First-principles data

bare Ru(0001) versus methylated amorphous SiO2 (a model of SiOCH), with 2.8 Si-CH3 and 1.4 OH per nm², initial uptake of RuO4 after the inhibitor butyl(dimethylamino)dimethylsilane (100 Pa; a layer with a one-molecule gap in each cell wherever it stays, which leaves SiOCH with none), precursor supplied at 10 Pa | transition-state theory on optB88-vdW//r2SCAN+rVV10 (no better than guessing on published processes) (remark: r2SCAN+rVV10 missed its lab check on sticking probabilities; first steps on ideal surfaces, not a film's selectivity; one patch of a glass that a learned potential made; the slab may have a lower form; this approach missed its lab check on selectivity; uptake on Ru(0001) may be too high; uptake on SiOCH may be too low) | log10 of the uptake rate ratio of Ru(0001) to SiOCH at 150 °C: 12.0 | log10 of the uptake rate ratio of Ru(0001) to SiOCH at 250 °C: 10.5 | log10 of the uptake rate ratio of Ru(0001) to SiOCH at 350 °C: 9.5